crystal	space group	method	remark	bulk modulus [GPa]
Pb3STeSe	C2/m	PET-OMat-S (machine-learned potential)	-	44
tetragonal SrMgCu	P4/nmm, no. 129	GGA-PBEsol	-	32
monoclinic Ca2Zr3O8	C2/m, no. 12	HSE	-	121
tetragonal PdNiGaAl	P4mm, no. 99	SevenNet-l3i5 (machine-learned potential)	doubtful: it relaxed to a cell whose proportions differ from the given one's by over 8%	141
cubic Zn6GeO8	Fm-3m, no. 225	rigid-ion Morse (force field)	-	163
monoclinic Au2CdSiS3Te	Cm, no. 8	GGA-PBEsol	doubtful: it relaxed to a cell whose proportions differ from the given one's by over 8%	46
tetragonal LaPt2Al2	P4/mmm, no. 123	GGA-PBEsol	-	129
TaVNbRu	P4mm	HSE	-	234